Simulation summary

Q: What does r2SCAN+U give for AgCrO4 (C2/c)?
A: The average volume per atom is 16.2 Å3/atom.

Q: What does optB86b-vdW give for tetragonal Ta2Se (No. 129)?
A: The density is 12.91 g/cm^3, the energy above the convex hull of competing phases is -21 meV per atom and the N(EF) is 0.69 per eV per atom.